Simulation summary

With MACE-MPA-0 (machine-learned potential), we obtain for Y2LuAlO (P4/mmm) a minimum optical phonon frequency ω_min at the Γ point (imaginary modes negative) of 90.84 cm^-1.